YbCu₂ (space group P6₃/mmc, No. 194), neutral V_Cu center (site 1 of 2), 36-atom supercell / r2SCAN / average displacement of first-nearest-neighbor atoms away from the defect site 0.024 Å / largest host-atom relaxation distance 0.035 Å
Ni₆In₂BiSb (space group P-6m2, No. 187), neutral V_In center, 30-atom supercell / r2SCAN / average displacement of first-nearest-neighbor atoms away from the defect site 0.080 Å / largest host-atom relaxation distance 0.312 Å
Cu2RhSe4 (space group P2/m), neutral Se vacancy (next to 2 Cu and 2 Rh), 28-atom cell / r2SCAN / average displacement of first-nearest-neighbor atoms away from the defect site 0.209 Å / largest host-atom relaxation distance 0.404 Å
MgIrCu₂ (space group P4/mmm, No. 123), neutral Mg_Cu center, 32-atom supercell / r2SCAN / average displacement of first-nearest-neighbor atoms away from the defect site 0.040 Å / largest host-atom relaxation distance 0.088 Å